DFT results

r2SCAN+U run on cadmium nickel technetium oxide (CdNiTcO₄) (space group Imma) finished: calculated minimum vertical gap between the valence and conduction bands = 1.71 eV
r2SCAN+U+rVV10 run on TiCl3 (space group Cc) finished: calculated minimum vertical gap between the valence and conduction bands = 1.59 eV